Simulation summary

Task: estimate the r2SCAN result for Fe3Rh2Pt3 (space group Immm).
Answer: asymmetry parameter of the electric field gradient at Rh 0.17

Q: What does r2SCAN give for orthorhombic LaSc2NiIr2Sn3 (space group No. 38)?
A: The asymmetry parameter of the electric field gradient at La is 0.72.

Q: What does r2SCAN+rVV10 give for Cs2OsBr2Cl4 (space group I4/mmm)?
A: The asymmetry parameter of the electric field gradient at Cl is 0.20.

Q: What does r2SCAN give for orthorhombic CoAu2Zn8 (space group No. 71)?
A: The asymmetry parameter of the electric field gradient at Co is 0.61, the EFG Vzz (Au) is 11.4 ×10²¹ V/m² and the asymmetry parameter of the electric field gradient at Au is 0.47.

Task: estimate the r2SCAN+U result for monoclinic LaMnO3 (space group No. 15).
Answer: asymmetry parameter of the electric field gradient at La 0.68, La quadrupolar coupling magnitude 51.7 MHz and asymmetry parameter of the electric field gradient at Mn 0.99

Q: What does r2SCAN give for tetragonal Sc2Ir5GeSi2 (space group No. 127)?
A: The asymmetry parameter of the electric field gradient at Si is 0.24.

Task: estimate the r2SCAN result for RhPt2Zn (space group Cmmm).
Answer: asymmetry parameter of the electric field gradient at Rh 0.06, EFG Vzz (Pt) 7.15 ×10²¹ V/m² and asymmetry parameter of the electric field gradient at Pt 0.26

Q: What does r2SCAN give for tetragonal MnRuIr2 (space group No. 139)?
A: The asymmetry parameter of the electric field gradient at Ir is 0.00, the Ir quadrupolar coupling magnitude is 107 MHz and the Ir NQR frequency ν_NQR (highest line) is 53.3 MHz.

Task: estimate the r2SCAN result for TaNiPt4 (space group Cmmm).
Answer: asymmetry parameter of the electric field gradient at Ta 0.19

Task: estimate the r2SCAN result for Mg6RhAu5 (space group Cmmm).
Answer: asymmetry parameter of the electric field gradient at Rh 0.45

Q: What does r2SCAN give for TaNb2Pt3 (space group Pmma)?
A: The asymmetry parameter of the electric field gradient at Ta is 0.02 and the asymmetry parameter of the electric field gradient at Nb is 0.67.

Q: What does r2SCAN give for tetragonal La5Zn (space group No. 123)?
A: The asymmetry parameter of the electric field gradient at Zn is 0.00.